Simulation summary

Within HSE06, BaLaMnO4 in I4mm is found to have a largest spin moment on one atom of 3.765 μB.
Within HSE06+D3(BJ), C10H12Br2CuN4O2 in P-1 (under an applied pressure of 2 GPa) is found to have a largest spin moment on one atom of 0.639 μB.
Within mBEEF, Er2CCl2 in P-3m1 is found to have a largest spin moment on one atom of 2.598 μB.
Within vdW-DF, C4H12Cl2CoN20 in P4nc is found to have a largest spin moment on one atom of 0.901 μB.
Within PBE+U, RbK2FeF6 in P21/c is found to have a largest spin moment on one atom of 4.430 μB.
C12H14MnN4O14 in P-1 (under an applied pressure of 1 GPa) was studied in LDA+U, where its largest spin moment on one atom equals 3.910 μB.
MnAl2TiO6 in R3 was studied in HSE06 (remark: not the ground state), where its largest spin moment on one atom equals 4.311 μB.
Within r2SCAN, H6VO3F3 in R3m (under an applied pressure of 3 GPa) is found to have a largest spin moment on one atom of 1.541 μB.